Simulation summary

Task: estimate the r2SCAN+rVV10 result for SnGeSe2 [Pm] (+1.5% uniaxial strain along [010]).
Answer: volume 25.6 Å³ per atom

Q: What does MACE-MPA-0 (machine-learned potential) give for Ni₅Pt₃ [I-4m2]?
A: The lowest optical phonon at the zone centre (negative if imaginary) is 90.05 cm⁻¹.

Task: estimate the DD-r2SCANH result for stannite Cu2ZnSiS4 [I-42m].
Answer: onset of strong absorption (10 per μm) 3.754 eV, reflectance at 589 nm 19.81 %, refractive index at 589 nm 2.604, extinction coefficient at 589 nm 0.000, refractive index at 193 nm 2.946 and extinction coefficient at 193 nm 1.179

Q: What does LDA give for La2Cu2Se5 [P42/m] (remark: doubtful: it includes the strain energy of another functional's geometry)?
A: The formation energy is -1.05 eV per atom.